formula & case & method & remark & result \\
\hline
V_N–F complex near the Si3N4/polar Al0.25Ga0.75N interface & 1.4 Å into Al0.25Ga0.75N from its metal-face (0001) plane, which forms interface 1 with Si3N4 & HISS & one site in one model; not checked against measurements & passivation reaction energy (negative if exothermic) exchanging atoms with F2 molecules (Fermi level at mid-gap of Al0.25Ga0.75N) -4.52 eV; passivation reaction energy (negative if exothermic) from HF, releasing 1/2 H2 (Fermi level at mid-gap of Al0.25Ga0.75N) -1.48 eV \\
V_O–F pair near the monoclinic HfO2(001)/amorphous SiO2 heterointerface & located in the monoclinic-phase HfO2, 0.8 Å off interface #2 & HSE06 hybrid DFT & one site in one model; a lower state of another sort isn't counted; not checked against measurements & passivation reaction energy (negative if exothermic) exchanging atoms with F2 molecules (Fermi level at mid-gap of monoclinic HfO2) -5.55 eV; passivation reaction energy (negative if exothermic) from HF, releasing 1/2 H2 (Fermi level at mid-gap of monoclinic HfO2) -2.65 eV \\
vacancy on an As site with F incorporated, near the interface of Al2O3 on InAs(001) with In termination & InAs side, 2.0 Å from interface 1, i.e. the upper (001) face of InAs with cation termination meeting Al2O3 & r2SCAN meta-GGA & one site in one model; a nearby site is lower; a lower state of another sort isn't counted; includes a wider rearrangement of the stack; the defect moves or rebonds away from this site; its depth differs with its charge; not checked against measurements & passivation reaction energy (negative if exothermic) exchanging atoms with F2 molecules (Fermi level at mid-gap of InAs) -3.60 eV; passivation reaction energy (negative if exothermic) from HF, releasing 1/2 H2 (Fermi level at mid-gap of InAs) -0.79 eV \\